Computed values

Compound; Symmetry; experiment; Method; Remark; Energy of formation [eV per atom]
Ga₂AlAs₃; C222, No. 21; -; rSCAN; doubtful: it includes the strain energy of another functional's geometry; -0.52
CaAlNO; Pmc2₁, No. 26; -; MACE-MPA-0 (machine-learned potential); -; -2.09
Ir₂ZnGa; P4/mmm, No. 123; -; r²SCAN; -; -0.39
Zr₂TiSi₆; C222, No. 21; -; PET-OMat-S (machine-learned potential); -; -0.49
CsAcSSe; R3m; -; GGA-PBEsol; -; -1.82
Mg4Sc4ZnCu; Cmmm; -; BEEF-vdW; -; -0.14
K₃RbF₈; Immm, No. 71; -; r²SCAN; -; -1.82
LuOs₂Al₂B; P4/mmm, No. 123; -; HSE06; -; -0.56
BaCa₂MgO; P4/mmm, No. 123; -; RPA@r²SCAN; doubtful: it includes the strain energy of another functional's geometry; -1.14
Al₄Pt₂GaGe; P6̄m2, No. 187; -; HSE06; doubtful: it includes the strain energy of another functional's geometry; -0.41
Ba2CdSeO6; Fm-3m; -; GGA-PBEsol; -; -1.84
CdIn₄As₄S; R3m, No. 160; -; GGA-PBEsol; -; -0.27
sodium oxide; P4₂/mnm, No. 136; Na2O (Fm-3m): formation enthalpy = -414.22 kJ/mol (298.15 K); LDA; -; -1.41
YTiNO₂; I2₁2₁2₁, No. 24; -; MACE-MPA-0 (machine-learned potential); -; -2.77
PbCdSn₂Se₄; Pmmm, No. 47; -; LDA; -; -0.43
RbCO₃; R3̄c, No. 167; -; LDA; doubtful: it includes the strain energy of another functional's geometry; -1.55
cadmium metastannate; P2₁/m, No. 11; -; r²SCAN; -; -1.54
CsLaS₂; R3m, No. 160; -; PET-MAD-S 1.6 (machine-learned potential); -; -2.22
RaPdCl₆; R3̄m, No. 166; -; optB86b-vdW; -; -1.40
Ir2PdGa3; P4/mmm; -; r²SCAN; -; -0.49
RuCo₃; R3̄m, No. 166; -; HSE06; -; -0.05
KLaSn₂O₆; C2/m, No. 12; -; GGA-PBEsol; -; -2.07
TaTiRh₄Al₆; I4/mmm, No. 139; -; mBEEF; -; -0.98
Mn2CuMoO6; R3; -; r²SCAN; doubtful; -1.79